DFT results

zinc-blende GaAs (F-43m, #216), Ag on the Ga site (Ag_Ga), total magnetic moment 1 μB for q = -1 and 0 μB for q = -2 / DD-r2SCAN / ΔQ (-1/-2) 1.96 amu^½ Å / ΔR_max between charge states -1 and -2 0.07 angstrom
gaseous CoCp(SMe2), name: (cyclopentadienyl)(dimethyl sulfide)cobalt / ωB97M-V//ωB97X-D3(BJ) / ground-state 2S + 1 value 3
α-cristobalite SiO2(101) terminated by 4.9 non-geminal single silanol groups per nm², reaction O-Mn(C5H5)* + H2O + H2O → O-Mn(OH)* + CpH + H2O (co-reactant's ligand exchange; following O-H* + MnCp2 → O-Mn(C5H5)* + CpH; the grafted Mn is bonded to one O and one OH of the surface), surface supercell of 1.63 nm² / r2SCAN+rVV10 (remark: the reference surface isn't in its lowest form; the reference surface relaxed to a lower form) / difference in zero-point energy between the transition state and the adsorbed state -0.16 eV / zero-point energy correction to the transition-state energy relative to the separated reactants 0.03 eV / zero-point correction to the co-adsorption energy of both molecules before reaction 0.19 eV
InGaZnO4 (P2/m), Li on Zn's site next to Sn on In's site, with its cations ordered, on the In site with 6 O neighbours at a mean 2.19 Å, net spin 2 μB at charge +2 and 1 μB at charge +1 / HISS (remark: the pair isn't bound at some charges; such barriers missed their lab check, and real ones can be far lower) / classical h⁺ capture barrier (CCD curve crossing, q_initial = +1) 0.13 eV
bare Cu2O(111), band of the Cu-O stretch of O bonded to three Cu and Hf (mixed with the antisymmetric Hf-O stretch of O bonded to three Cu and Hf; the lower in wavenumber of 2 such; one mode per cell) at the reacting site after the step HfCl4 → HfCl3* + Cl*, 1.2 nm² cell / rev-vdW-DF2 (remark: not checked against measurements; another termination may be more stable; the product may have lower forms) / IR intensity per cell with the field normal to the surface 0.2 km/mol
the aqueous reaction H2O + [Si(OH)3(SiH2BH3)]⁻ → Si(OH)4 + [SiH3(BH3)]⁻, undissociated molecules at 1 mol/L in pure water, no explicit solvent / ωB97M-V/C-PCM//B3LYP-D4 (remark: checked against only a few measurements) / Gibbs free energy change for the reaction at 25 °C -131.2 kJ mol⁻¹
2H-AlN, Li–vacancy defect pair (Li_Al–Va_N), charge +2, spin 1/2, about Cs symmetry, nucleus: Al with 4 N at 1.86 to 1.90 Å, 1.9 Å from the atom with the most spin, mean of 2 alike / DD-PBE0 on HSE06 geometries (remark: the isotropic part lacks core polarization) / ²⁷Al Fermi contact coupling A_iso -25.9 MHz / axial part b of the aluminum-27 hyperfine interaction (A∥ = A_iso + 2b) 1.04 MHz
C-type Y2O3, vacancy–H defect pair (Va_Y–H_i), charge -1, spin 1/2, on the Y site with 6 O at a mean 2.28 Å, about C1 symmetry, nucleus: O with 3 Y at 2.29 to 2.39 Å, with the most spin / HSE06 (remark: this charge is never the stable one) / oxygen-17 hyperfine interaction tensor eigenvalue closest to zero 84.1 MHz / intermediate-magnitude principal value of the ¹⁷O hyperfine tensor 85.6 MHz / oxygen-17 hyperfine interaction tensor eigenvalue farthest from zero -297 MHz / A_iso^core(¹⁷O) 108 MHz
bare (110)-oriented tantalum surface, F atom (in F3Si; bonded to Si) of reacted SiF4 (split into F3Si (on Ta) and F (on Ta)), areal coverage of 0.81 per square nanometer / r2SCAN+rVV10 (remark: other products may be lower) / d(F–Si) 1.58 angstrom / height h above the top non-H atom of the adsorbate-free slab 3.7 angstrom
a-InZnO (In:Zn = 1:2), In atom (bonded to 4 O and 1 H; to 4 O without the defect; 1.86 Å from the defect) at an O vacancy holding two H (charge +2; as one H on metal and a hydroxyl; the missing O was bonded to 1 In and 3 Zn; nearest metals Zn at 1.7 Å, In at 1.9 Å, Zn at 2.2 Å, Zn at 2.7 Å and In at 3.3 Å) / r²SCAN (remark: not checked against measurements; a learned potential made the glass; without the cell's charged background, about 0.2 eV higher per unit of positive charge; with the core hole its sign may differ) / In 1s BE shift (initial state only) vs. mean In BE of the defect-free film 0.72 eV / ΔEB(In 1s, initial state) with respect to the same site in the defect-free cell 0.33 eV
V_O in a-In-Sn-O (In:Sn = 5:1) / DD-PBE0 (remark: a learned potential made the glass; not checked against measurements; some of its traps are shallow in r2SCAN, and may ionise in a larger cell; leaves out sites that trap nothing; at some sites another trap is over 1 eV lower) / σ[ε(+2/0)], site-to-site 0.46 eV / std. dev. of ε(+2/0) across sites, each charge state taken after any hop to lower energy 0.39 eV / σ_sites of the +2/0 transition level, both charges at a single site 0.52 eV
Ni(PF3)4* → Ni(PF3)3* + PF3* on the (110) face of NiAl, Al/Ni-terminated, with 4.9 Al(CH3) nm⁻² preadsorbed, A = 1.64 nm² / harmonic transition-state theory on rev-vdW-DF2 (remark: this method missed its lab check on clean surfaces' barriers; any barrier to entering the layer is left out; only an estimate, as no saddle converged) / log10 of the reactive sticking coefficient at 300 °C, neglecting site blocking by the layer -6.3
Al7BN8 (Cm, #8), Pd on the B site (Pd_B), chemically ordered alloy / DD-RSH-CAM (remark: less sure for a partly filled d or f shell) / charge-state transition level (2-/3-) referenced to the VBM 4.73 eV / charge-state transition level (2-/3-) under the CBM 1.16 eV
reaction Cu(P(CH3)3)Cp(g) + 7/20 H2O(g) → Cu(s) + 19/20 CpH(g) + P(CH3)3(g) + 1/10 CO2(g) + 3/20 CO(g) / RPBE//rev-vdW-DF2 (remark: this method missed its lab check, putting depositions too far uphill) / electronic reaction energy ΔEr -0.08 eV / free energy change of the reaction at 200 °C, 1 bar of each gas -0.68 eV / free energy change of the reaction at 300 °C, 1 bar of each gas -0.78 eV / free energy change of the reaction at 400 °C, 1 bar of each gas -0.89 eV
amorphous In-Ga oxide (In:Ga = 1:2), O atom (bonded to 1 In and 2 Ga; 3.03 Å from the defect) at an O vacancy with one H 3.4 Å away (charge +1; as H on metal; the missing O was bonded to 1 In and 3 Ga; the metals nearest to the vacant site are Ga at 1.8 Å, Ga at 2.0 Å, Ga at 2.2 Å, In at 2.7 Å and Ga at 3.3 Å) / r²SCAN (remark: such values missed their lab check; a learned potential made the glass) / ¹⁷O quadrupolar coupling constant C_Q 5.23 MHz / EFG asymmetry parameter η 0.28
a Si dangling bond (backed by two Si and one O) near the interface of HfO2 on Si(001), 0.6 Å into the Si from interface 2, the lower (001) face of Si against HfO2, total charge 0, reaction: among the atoms of Si• + HF, a step that breaks Hf-F and O-Hf and forms Si-F / RPBE (remark: one path at one site in one model; a more direct path may be much lower; not checked against measurements) / ΔETS vs. DB⁰ + HF(g) 0.45 eV
B4 ZnO, Cu–Mg defect pair (Cu_Zn–Mg_Zn), charge 0, spin 1/2, about C1 symmetry, nucleus: O with 3 Zn at 1.96 to 1.97 Å and 1 Cu at 1.99 Å, 1.99 Å from the atom with the most spin / HSE06 / atomic p spin population ρp (PAW sphere) 0.024 electrons
otherwise hydrogen-terminated Si(110) surface, band of the bend of H bonded to two Si (one mode per cell) at the reacting site after the step SiH2Cl* → SiH* + HCl(g) (at two bonded surface atoms (Ge-SiH2Cl and Ge-H)), simulation cell of 1.3 nm² / r2SCAN+rVV10 (remark: not checked against measurements; the product may have lower forms) / IR intensity per cell with the field normal to the surface 2.3 km/mol
the gas-phase protolysis WO2Cl2 + (CH3)3CNH2 → WO2((CH3)3CNH)Cl + HCl / r2SCAN-D4//ωB97X-D3(BJ) (remark: the same calculation in ωB97M-V missed its lab check on activation energies) / ΔH‡(298 K) relative to separated reactants on the singlet surface 22.5 kJ mol⁻¹
oxygen interstitial (O_i) in a-In-Ga-Zn-O with In:Ga:Zn = 2:1:3, at a site where it rests at charge 0 as a peroxide ion, with O bonded to Zn at 2.01 Å, Ga at 2.13 Å, Zn at 2.39 Å, and O bonded to Zn at 1.98 Å, Zn at 2.09 Å, In at 2.50 Å, Fermi level at the conduction band minimum, against ½O2 / HISS (remark: a learned potential made the glass; not checked against measurements, and a related check on crystals missed; one site in one model) / E_form, charge state 0 0.48 eV
AsH3 on the unpassivated (111) face of bixbyite-phase In2O3, 0.56 intact molecules per nm² / ωB97M-V//r2SCAN+rVV10 (remark: not checked against measurements; at best metastable, as a reacted form is lower in r2SCAN+rVV10) / E_ads (negative for stable adsorption) -0.59 eV
symmetrically dimerized bare diamond(100)(2×1) surface, Cl atom (in Cl3Si; bonded to Si; one of 3 alike) of reacted SiCl4 (split into Cl3Si (on C) and Cl (on C)), areal coverage of 0.99 per square nanometer / r2SCAN+rVV10 (remark: other products may be lower) / d(Cl–Si) 2.04 angstrom / height h above the top non-H atom of the adsorbate-free slab 2.3 angstrom
HF-aided aqueous reaction of water with the SiO2 model cluster SiF3-OSiH3 that breaks the Si–O bond, extra explicit waters: 3, etchant: 1 M, mechanism: associative / PBE0-D3(BJ)/SMD//B3LYP-D4 (remark: this method missed its lab check; another of the molecules may react from a side branch more easily) / Gibbs energy of activation at 25 °C taken as the largest increase from the reactants or any preceding minimum 45.7 kJ mol⁻¹ / base-10 logarithm of the per-bond Eyring rate in s⁻¹ at 25 °C and an etchant concentration of 1 mol L⁻¹ 4.8
reaction Ru(C6H6)(chd)* → Ru(chd)* + C6H6* on Al-terminated RuAl(100) precovered with 1.9 CH3CH(CH2)CH3 per nm², 1.61 nm² cell, chd: 1,3-cyclohexadiene / r2SCAN+rVV10//rev-vdW-DF2 (remark: the same calculation in rev-vdW-DF2 missed its lab check on clean surfaces' barriers; only an estimate, as no saddle converged; it binds differently on the clean surface; the clean surface's value is doubtful) / transition-state energy relative to that on the clean surface, both referenced to the gas phase -0.35 eV
Ta4N5 (I4/m), dissolved Ni, rich limits set by the pure elements or spontaneous vacancies, ignoring other compounds / PBEsol on r2SCAN geometries (remark: not checked against measurements) / Q_int (equilibrium, Ta-rich, from the most stable site) 6.43 eV / Q_int (equilibrium, N-rich, from the most stable site) 6.50 eV
dimerized Ge(100)-(2×1) slab with one Ge–SH and one Ge–H bond per dimer (all Ge–SH on the same side of the row), band of the Hf-N stretch of N bonded to two C and Hf (mixed with the rock of CH3 bonded to N; symmetric N-C stretch of CH3 bonded to N; 2 modes per cell) at the reacting site after the step S-H* + Hf(NMe2)4 → S-Hf(NMe2)3* + HNMe2, simulation cell of 1.3 nm² / PBEsol (remark: the product may have lower forms) / d_avg of the bonds involved in the stretching mode 2.007 angstrom
O vacancy near the interface of SiO2 on Si3N4 (model 2), layer: amorphous SiO2, distance from interface 1: 1.3 Å, bonded atoms: 2 Si / HSE06 (remark: one site in one model; this method missed its lab check) / isotropic 29Si hyperfine splitting constant of the atom bearing the most spin density, in the -1 charge state -612.7 MHz
gaseous AlMe2(iPr-amd), name: (N,N'-diisopropylacetamidinato)dimethylaluminium / ωB97M-V//ωB97X-D3(BJ) / ΔE_relax (cation, neutral geometry → cation geometry) -0.28 eV
fluorine-terminated m-ZrO2(-111) with a F surface density of 18.0 nm⁻², reaction Zr* + 4 F* + 4 H2O(g) → Zr vacancy + Zr(OH)4(g) + 4 HF(g) at a top Zr atom (originally bonded to 6 F; already out on the surface, 6.4 Å from its lattice site), on a reconstructed surface, cell area 1.33 nm² / r2SCAN+rVV10 (remark: this method missed its lab check on which materials etch; the surface has many rebuilt forms, and lower ones may exist; the surface is metastable, as it has a lower form) / net reaction energy per atom removed 4.92 eV
a-In–Ga–Zn–O with cation ratio In:Ga:Zn = 3:2:1, Ga atom (neighbours O at 1.80, 1.85, 1.87 and 1.93 Å; nearest metal In at 3.11 Å; 2.45 Å from the defect) at interstitial H (charge +1; as a hydroxyl; nearest metals Ga at 2.4 Å, Zn at 2.7 Å, In at 2.7 Å, Ga at 2.8 Å and In at 3.2 Å) / HSE06 ΔSCF on r2SCAN geometries (remark: not checked against measurements; a learned potential made the glass; without the cell's charged background, about 0.2 eV higher per unit of positive charge) / Ga 2p chemical shift in binding energy, referenced to the average of all Ga sites in the defect-free film 0.44 eV
Ti (P63/mmc, #194), self-supporting film (orientation (0001), thickness 1.16 nm), at 300 K, for charge transport in the [11-20] direction in a slab of 5 atomic planes / r²SCAN (remark: not checked against measurements; magnetic here, unlike the bulk, perhaps spuriously; functionals differ widely on its moments) / ballistic conductance divided by width (Gb/W) 7.61 G₀/nm / specific ballistic conductance Gb/A 0.509 ×10¹⁵ S/m² / ballistic G/A as a fraction of the bulk value 0.831 / electrical conductivity normalized to the bulk value for the same constant relaxation time 0.739 / relative contribution of the higher-conductance spin channel to the ballistic conductance 50 %
a free-standing (001) film of 4 cation layers cut from tetragonal (P42/nmc) HfO2, indexed on a 3.6 × 3.6 × 5.2 Å cell, in-plane lattice relaxed, with areas as cut, bare / HSE06 on r2SCAN+rVV10 geometries (remark: not checked against measurements; the film left that phase as it relaxed, and what it became depends on the search; the k-mesh can miss a band edge) / average electron affinity (EA) of the top and bottom surfaces 2.93 eV